{"compound": "gas-phase ligand exchange Ru(dmpd)2 + AlCl3 → Ru(dmpd)Cl + Al(dmpd)Cl2", "system": "dmpd: 2,4-dimethylpentadienyl", "method": "ωB97X-D3(BJ)", "d(Ru-C) for the reacting bond of reactant 1 [angstrom]": 2.15, "Mayer bond order in reactant 1 of the Ru–C bond involved in the reaction": 2.79, "Ru Hirshfeld charge (first reactant) [e]": 0.38, "Al–Cl interatomic distance for the bond undergoing reaction in the second reactant [angstrom]": 2.07, "Mayer bond index for the Al-Cl bond that reacts in the second reactant": 1.27, "Hirshfeld charge on Al in the second reactant [e]": 0.54}